{"compound": "stibnite Sb2S3", "space_group": "Pnma", "system": "P on Sb's site, on the 4c site with 6 S neighbours at a mean 2.84 Å", "method": "DD-RSH-CAM", "remark": "a lower state may be missing; a charge may not be stable", "q_min (lowest stable charge state) [e]": -2}
{"compound": "ferroelectric lithium niobate", "system": "B on the Nb site", "method": "HSE06 hybrid DFT", "q_min (lowest stable charge state) [e]": -2}
{"compound": "rocksalt lead selenide", "system": "interstitial Ru atom", "method": "HSE06 hybrid DFT", "remark": "a lower state may be missing; this method missed its lab check", "q_min (lowest stable charge state) [e]": 0.00}
{"compound": "InAl7N8", "space_group": "Cm", "system": "H on the N site, chemically ordered alloy, 4b position with a first shell of 3 Al and 1 In at a mean radius of 1.92 Å", "method": "DD-RSH-CAM", "remark": "a charge may not be stable; a further charge may be stable", "q_min (lowest stable charge state) [e]": -1}